{"compound": "rs-AlN with 16.7 cation% Y", "system": "fully relaxed, single Al40Y8N48 SQS", "method": "LDA", "remark": "the same calculation in r2SCAN+rVV10 missed its lab check", "energy referenced to the wurtzite polymorph [meV per formula unit]": 309.1}
{"compound": "planar-constrained hexagonal h-GaN with 12.5% of the cations replaced by Zn and 12.5% by Sn", "system": "fully relaxed, single Ga36Zn6Sn6N48 SQS", "method": "r²SCAN+rVV10", "remark": "not checked against measurements", "energy referenced to the wurtzite polymorph [meV per formula unit]": 399.9}
{"compound": "layered hexagonal (held flat) ZnS with Mg on 33.3% of the cation sites", "system": "stress-free, one quasi-random Zn32Mg16S48 cell", "method": "r²SCAN", "remark": "not checked against measurements", "energy referenced to the wurtzite polymorph [meV per formula unit]": 259.8}
{"compound": "B3-type Al0.75Sc0.25N with cation-site occupancies of 2.08% Zn and 2.08% Zr", "system": "fully relaxed, single Al34Sc12ZrZnN48 SQS", "method": "r²SCAN", "remark": "not checked against measurements", "energy referenced to the wurtzite polymorph [meV per formula unit]": 105.9}